(001) In2 Ir1 surface (Fddd, orthorhombic), terminated by a half layer of In, with In beneath by r²SCAN → isotropic surface stress f (tensile positive) 0.6 N/m
Nb3Si2 (P4/mbm), (100) surface, ending in half a plane of Nb over Si by r²SCAN → isotropic surface stress f (tensile positive) 2.2 N/m
(001) Ni4 P4 Ta5 surface (I4/m, tetragonal), Ni4 P4 Ta5-terminated, with Ni4 P4 Ta5 beneath by r²SCAN → isotropic surface stress f (tensile positive) 3.2 N/m
(111) Ga1 La3 surface (Pm-3m, cubic), Ga1 La3-terminated, with Ga1 La3 beneath by r²SCAN → isotropic surface stress f (tensile positive) 0.6 N/m
(10-11) Ag1 Mg4 Pd1 Pt2 surface (R-3m, rhombohedral), terminated by a half layer of Ag, with Mg beneath by r²SCAN → isotropic surface stress f (tensile positive) 1.3 N/m
Au2InSn (Pmmn), (011) surface, ending in In over 2 Au by r²SCAN → isotropic surface stress f (tensile positive) 1.4 N/m
BaGa2Sb2 (Pnma), (201) surface, ending in Sb over Ba and Ga by r²SCAN+rVV10 → isotropic surface stress f (tensile positive) 0.9 N/m
Co2Al5 (P63/mmc), (0001) surface, ending in half a plane of Al over 3 Al by r²SCAN → isotropic surface stress f (tensile positive) 1.1 N/m
rhombohedral Al4C3 (R-3m), (10-11) surface, ending in Al over C, Al and C by r²SCAN → isotropic surface stress f (tensile positive) 0.4 N/m
SeO2 (selenious anhydride) (P212121, orthorhombic), (011) slab, O-terminated, with Se, O and O beneath by r²SCAN+rVV10 → isotropic surface stress f (tensile positive) -0.2 N/m
MnP-type IrSi (Pnma), (100) surface, ending in Si over 2 Ir by r²SCAN → isotropic surface stress f (tensile positive) 2.0 N/m
(10-11) Pd4 Zr3 surface (R-3, rhombohedral), terminated by a half layer of Pd, with Pd and Zr beneath by r²SCAN → isotropic surface stress f (tensile positive) 1.9 N/m
(010) Au1 Pb4 Rb3 surface (Pmmn, orthorhombic), terminated by a half layer of Rb, with Pb beneath by r²SCAN (remark: The ionisation energy lies outside the usual range, so it may be wrong) → isotropic surface stress f (tensile positive) 0.1 N/m
RbH2PO2 (Pnma), (210) surface, ending in H over O by r²SCAN → isotropic surface stress f (tensile positive) -0.1 N/m
Ru5Si3 (Pbam), (100) surface, ending in half a plane of Ru over half a plane of Ru and Si by r²SCAN → isotropic surface stress f (tensile positive) 0.2 N/m
(111) Ba6 F1 N1 Sn2 surface (Fm-3m, cubic), terminated by a half layer of F, with Ba3Sn beneath by r²SCAN+rVV10 → isotropic surface stress f (tensile positive) 0.2 N/m